Simulation summary

r2SCAN+rVV10 predicts that the ligand transfer F* + HBr → Br* + HF, which hands Br to a top La atom (originally bonded to 9 F) on LaF₃ (0001) surface (1.33 nm² cell) has a ZPE correction to the activation energy from the adsorbed state of 0.04 eV, a ΔZPE of the transition state relative to the separated reactants of 0.07 eV, a zero-point vibrational energy correction to the adsorption energy before reaction of 0.03 eV and a zero-point correction to ΔEr, non-interacting reactants to non-interacting products of 0.06 eV.